Simulation summary

Zn on Si's site next to interstitial Fe in diamond cubic Si (Fd-3m) (charge -1, spin 3/2, about C3v symmetry, nucleus: Si with 4 Si at 2.34 to 2.39 Å and 1 Fe at 2.46 Å, 2.46 Å from the atom with the most spin, mean of 3 alike) was studied in PBEsol on HSE06 geometries (remark: the isotropic part lacks core polarization), where its isotropic HFCC of ²⁹Si equals 2.11 MHz and its b(²⁹Si) (A∥ = a + 2b) equals 1.44 MHz.